- Al2O3 (space group R-3): PBE0 calculated largest energy gap near the Fermi level 8.514 eV, calculated gap between the highest occupied and lowest unoccupied levels 8.514 eV; vs observed: Al2O3 (phase not stated): band gap 9.0 eV
- Zr3GeO8 (space group I-42m), neutral germanium antisite on the zirconium site (GeZr) (8-fold site), supercell of 24 atoms: SCAN calculated largest energy gap near the Fermi level 2.542 eV, calculated gap between the highest occupied and lowest unoccupied levels 2.542 eV
- CdZnSeTe (space group P3m1), neutral Te vacancy, 36-atom cell: DFT-LDA calculated largest energy gap near the Fermi level 1.059 eV, calculated gap between the highest occupied and lowest unoccupied levels 1.059 eV
- ordered TiPtGe0.5Si0.5 (space group R3m), scandium substituting for titanium (ScTi) (10-fold site), biaxial ε∥ = -0.8% in (0001) ({111} in cubic indices), 1/8 substitution: r2SCAN meta-GGA calculated largest energy gap near the Fermi level 0.923 eV, calculated gap between the highest occupied and lowest unoccupied levels 0.000 eV